Calculated properties

| Compound | Space group | Functional | CBM effective mass [m₀] |
|---|---|---|---|
| SrMgGe2O6 | C2/c | r2SCAN | 0.42 |